Computed values

When AlSb (I4̄m2, tetragonal) is calculated with r2SCAN, the volumetric mass density is 5.314 g/cc, the mean nearest-neighbor separation is 2.830 Å, the cell length a is 5.438 Å, the lattice parameter c is 3.143 Å and the average distance from the Al site to its 6 nearest neighbors is 2.935 Å. Experiment gives AlSb (F-43m) a density of 4.26 g/cm³ (300 K).

When B2 CuZr (ε_[110] = +1%, uniaxial) is calculated with PBEsol, the volumetric mass density is 7.651 g/cc, the mean nearest-neighbor separation is 2.788 Å, the shortest center-to-vertex distance in the Zr coordination polyhedron is 2.788 Å, the distance from zirconium to the furthest atom in its first coordination sphere is 2.801 Å and the ⟨ε⊥⟩ is -0.416 %. Measurements on unstrained CuZr (amorphous) find a density of 7.404 g/cm³.

We ran PBEsol on Sn₃S₂Se (Immm, orthorhombic) and found that its volumetric mass density is 5.622 g/cc, its mean nearest-neighbor separation is 2.877 Å, its cell length a is 4.111 Å, its lattice parameter b is 5.823 Å, its lattice parameter c is 12.32 Å and its average distance from the Sn site to its 6 nearest neighbors is 2.908 Å.

We ran PBEsol on α-Ga₂O₃ (R3̄c, rhombohedral) and found that its volumetric mass density is 6.412 g/cc, its mean nearest-neighbor separation is 1.931 Å, its cell length a is 5.000 Å, its lattice parameter c is 13.45 Å and its average distance from the Ga site to its 6 nearest neighbors is 2.004 Å. Measurements on Ga2O3 (R-3c) find a density of 6.44 g/cm³ (α, X-ray density) and a = 4.98, c = 13.49 Å (corundum type).

We ran PBE on Heusler TiAlRu2 (Fm-3m) and found that its volumetric mass density is 8.142 g/cc, its mean nearest-neighbor separation is 2.637 Å, its cell length a is 6.091 Å and its average distance from the Al site to its 8 nearest neighbors is 2.637 Å.

We ran r2SCAN on A-type Sc₂O₃ and found that its volumetric mass density is 4.133 g/cc, its mean nearest-neighbor separation is 2.107 Å, its cell length a is 3.376 Å, its lattice parameter c is 5.613 Å and its average distance from the Sc site to its 7 nearest neighbors is 2.219 Å. Measurements on Sc2O3 (body-centred cubic, Ia-3) find a density of 3.864 g/cm³.

When Nb2S5 (Pbam) is calculated with PBE, the volumetric mass density is 2.902 g/cc, the mean nearest-neighbor separation is 2.293 Å, the lattice parameter b is 15.63 Å, the lattice parameter c is 4.050 Å and the minimum distance from Nb to any other atom is 2.243 Å.

When LiNbSO (P222₁, orthorhombic) is calculated with PBE, the volumetric mass density is 3.809 g/cc and the mean nearest-neighbor separation is 2.109 Å.